According to r²SCAN+rVV10, Ta(110)-supported Ag4 cluster (lowest form found, unreacted with the surface) (remark: this method missed its lab check) has an energy gain per atom on clustering of isolated adatoms (positive if clustering is favorable) of 0.02 eV, an E_(N−1) + E1 − EN (adsorbed clusters and isolated adatom) of 0.04 eV, a formation energy per atom relative to the bulk metal of -0.31 eV, a per-atom atomisation energy of the adsorbed cluster into gas-phase atoms, leaving the clean slab of 3.48 eV and an energy cost of dividing into two surface-bound clusters with 2 and 2 atoms of 0.08 eV.
According to rev-vdW-DF2, a 5-atom Ni cluster on single-layer hexagonal BN (lowest form found, unreacted with the surface) (remark: the same calculation in r2SCAN+rVV10 missed its lab check) has an energy gain per atom on clustering of isolated adatoms (positive if clustering is favorable) of 1.58 eV, an E_(N−1) + E1 − EN (adsorbed clusters and isolated adatom) of 1.91 eV, a formation energy per atom relative to the bulk metal of 2.16 eV and an energy cost of dividing into two surface-bound clusters with 3 and 2 atoms of 2.85 eV.